First-principles data

- La₂ZnIrO₆ [P2₁/c]: DFT (r2SCAN) abs(CQ) for Zn 5.95 MHz, highest ν_NQR(Zn) 1.70 MHz
- K₆AlTe₄Cl [P6₃mc]: r2SCAN+rVV10 abs(CQ) for Cl 0.309 MHz, highest ν_NQR(Cl) 0.155 MHz
- CuMnSe2 [P-4m2]: DFT (r2SCAN) abs(CQ) for Mn 0.692 MHz, highest ν_NQR(Mn) 0.208 MHz, electric field gradient (EFG) Vzz at selenium nuclei -2.16 ×10²¹ V/m², EFG asymmetry parameter η at the Se site 0.75
- NbSe₂IBr [P1̄]: r2SCAN+rVV10 abs(CQ) for I 657 MHz, highest ν_NQR(I) 180 MHz, electric field gradient (EFG) Vzz at bromine nuclei -25.3 ×10²¹ V/m², EFG asymmetry parameter η at the Br site 0.90, abs(CQ) for Br 189 MHz, highest ν_NQR(Br) 106 MHz
- C14H12Cl2N2 [P21/c]: r2SCAN+rVV10 abs(CQ) for Cl 70.3 MHz, highest ν_NQR(Cl) 35.3 MHz
- MnTcBr6 [P-31m]: r2SCAN+U+rVV10 abs(CQ) for Tc 1.84 MHz, highest ν_NQR(Tc) 0.306 MHz, electric field gradient (EFG) Vzz at bromine nuclei 29.5 ×10²¹ V/m², EFG asymmetry parameter η at the Br site 0.76, abs(CQ) for Br 220 MHz, highest ν_NQR(Br) 120 MHz
- SrPdTl₂ [Cmcm]: DFT (r2SCAN) abs(CQ) for Pd 79.1 MHz, highest ν_NQR(Pd) 23.7 MHz, electric field gradient (EFG) Vzz at thallium nuclei 14.7 ×10²¹ V/m², EFG asymmetry parameter η at the Tl site 0.65
- Hf₃SbS₈ [R3̄m]: r2SCAN+rVV10 abs(CQ) for Sb 46.1 MHz, highest ν_NQR(Sb) 13.8 MHz